Simulation summary

Task: estimate the r²SCAN+rVV10 shifted to the HSE06 gap result for TlSmGeBr6 (space group P312).
Answer: long-wavelength limit of the optical refractive index n_∞ 2.07, high-frequency dielectric constant ε_∞ 4.29, refractive index at a wavelength of 589 nm 2.17, birefringence Δn at long wavelengths 0.032, refractive-index anisotropy at 589 nm 0.042 and Abbe number 15

Task: estimate the r²SCAN+rVV10 shifted to the HSE06 gap result for Tl2U2S5 (space group Cmce).
Answer: long-wavelength limit of the optical refractive index n_∞ 2.87, high-frequency dielectric constant ε_∞ 8.23, refractive index at a wavelength of 589 nm 3.26, birefringence Δn at long wavelengths 0.211, refractive-index anisotropy at 589 nm 0.387 and direct absorption edge (α = 1 μm⁻¹) 1.88 eV

Q: What does r²SCAN+U shifted to the HSE06 gap give for MnCrGeO₆ (space group P4₂nm)?
A: The long-wavelength limit of the optical refractive index n_∞ is 2.57, the high-frequency dielectric constant ε_∞ is 6.62, the refractive index at a wavelength of 589 nm is 2.94, the birefringence Δn at long wavelengths is 0.094, the refractive-index anisotropy at 589 nm is 0.124 and the direct absorption edge (α = 1 μm⁻¹) is 2.29 eV.

Task: estimate the r²SCAN shifted to the HSE06 gap + SOC result for CaBiO(CO₃)F (space group Pcca).
Answer: long-wavelength limit of the optical refractive index n_∞ 1.96, high-frequency dielectric constant ε_∞ 3.83, refractive index at a wavelength of 589 nm 2.01, birefringence Δn at long wavelengths 0.050, refractive-index anisotropy at 589 nm 0.059 and Abbe number 27

Q: What does r²SCAN shifted to the HSE06 gap give for CeCdPN (space group R3̄m)?
A: The long-wavelength limit of the optical refractive index n_∞ is 3.56, the high-frequency dielectric constant ε_∞ is 12.7, the refractive index at a wavelength of 589 nm is 4.74, the birefringence Δn at long wavelengths is 0.298, the refractive-index anisotropy at 589 nm is 0.629 and the direct absorption edge (α = 1 μm⁻¹) is 1.44 eV.

Q: What does r²SCAN+rVV10 shifted to the HSE06 gap give for C₁₂H₁₀O₁₆Tb₂ (space group P1̄)?
A: The long-wavelength limit of the optical refractive index n_∞ is 1.73, the high-frequency dielectric constant ε_∞ is 2.99, the refractive index at a wavelength of 589 nm is 1.76, the birefringence Δn at long wavelengths is 0.195, the refractive-index anisotropy at 589 nm is 0.221 and the Abbe number is 30.

Q: What does r²SCAN shifted to the HSE06 gap give for Ag₅BiS₄ (space group Pmmn)?
A: The long-wavelength limit of the optical refractive index n_∞ is 3.00, the high-frequency dielectric constant ε_∞ is 9.01, the refractive index at a wavelength of 589 nm is 3.47, the birefringence Δn at long wavelengths is 0.244, the refractive-index anisotropy at 589 nm is 0.478 and the direct absorption edge (α = 1 μm⁻¹) is 1.34 eV.

Task: estimate the r²SCAN+rVV10 shifted to the HSE06 gap result for AuInTe₂ (space group I4̄2m).
Answer: long-wavelength limit of the optical refractive index n_∞ 2.96, high-frequency dielectric constant ε_∞ 8.78, refractive index at a wavelength of 589 nm 3.52, birefringence Δn at long wavelengths 0.083, refractive-index anisotropy at 589 nm 0.043 and direct absorption edge (α = 1 μm⁻¹) 2.11 eV
In the lab, AuInTe2 (chalcopyrite, I-42d) shows a refractive index of 3.3 (film, at 650 nm).

Task: estimate the r²SCAN+U+rVV10 shifted to the HSE06 gap result for Fe₂(C₂O₄)(HPO₄)₂·4H₂O (space group P2₁/c).
Answer: long-wavelength limit of the optical refractive index n_∞ 1.67, high-frequency dielectric constant ε_∞ 2.78, refractive index at a wavelength of 589 nm 1.70, birefringence Δn at long wavelengths 0.066, refractive-index anisotropy at 589 nm 0.078 and Abbe number 27

Q: What does r²SCAN shifted to the HSE06 gap + SOC give for KLiPbCl₄ (space group P2₁/m)?
A: The long-wavelength limit of the optical refractive index n_∞ is 1.86, the high-frequency dielectric constant ε_∞ is 3.47, the refractive index at a wavelength of 589 nm is 1.92, the birefringence Δn at long wavelengths is 0.078, the refractive-index anisotropy at 589 nm is 0.086 and the Abbe number is 21.

Task: estimate the r²SCAN shifted to the HSE06 gap result for Ba₂Ta₂TeO₁₀ (space group Pbca).
Answer: long-wavelength limit of the optical refractive index n_∞ 1.91, high-frequency dielectric constant ε_∞ 3.65, refractive index at a wavelength of 589 nm 1.94, birefringence Δn at long wavelengths 0.041, refractive-index anisotropy at 589 nm 0.043 and Abbe number 41

Task: estimate the r²SCAN shifted to the HSE06 gap result for NaAc(SO₄)₂ (space group P1̄).
Answer: long-wavelength limit of the optical refractive index n_∞ 1.65, high-frequency dielectric constant ε_∞ 2.72, refractive index at a wavelength of 589 nm 1.66, birefringence Δn at long wavelengths 0.034, refractive-index anisotropy at 589 nm 0.036 and Abbe number 79

Task: estimate the r²SCAN+rVV10 shifted to the HSE06 gap result for PaI₄ (space group C2/c).
Answer: long-wavelength limit of the optical refractive index n_∞ 2.02, high-frequency dielectric constant ε_∞ 4.07, refractive index at a wavelength of 589 nm 2.08, birefringence Δn at long wavelengths 0.061, refractive-index anisotropy at 589 nm 0.070 and Abbe number 21

Q: What does r²SCAN shifted to the HSE06 gap give for Cs₃Ca(AsO₄)₂ (space group C2/m)?
A: The long-wavelength limit of the optical refractive index n_∞ is 1.99, the high-frequency dielectric constant ε_∞ is 3.96, the birefringence Δn at long wavelengths is 0.724, the refractive-index anisotropy at 589 nm is 1.264, the direct absorption edge (α = 1 μm⁻¹) is 1.51 eV and the calculated absorption onset energy minus bandgap is 0.00 eV.

Q: What does r²SCAN shifted to the HSE06 gap give for SrCuGaF₆ (space group C2)?
A: The long-wavelength limit of the optical refractive index n_∞ is 1.49, the high-frequency dielectric constant ε_∞ is 2.21, the refractive index at a wavelength of 589 nm is 1.50, the birefringence Δn at long wavelengths is 0.031, the refractive-index anisotropy at 589 nm is 0.041 and the Abbe number is 36.

Q: What does r²SCAN shifted to the HSE06 gap give for orthorhombic CuGeO₃?
A: The long-wavelength limit of the optical refractive index n_∞ is 1.86, the high-frequency dielectric constant ε_∞ is 3.45, the refractive index at a wavelength of 589 nm is 1.90, the birefringence Δn at long wavelengths is 0.151, the refractive-index anisotropy at 589 nm is 0.177 and the Abbe number is 25.
In experiments on CuGeO3 (Pmma), the electronic permittivity is 3 (along y, axis labelled y in source).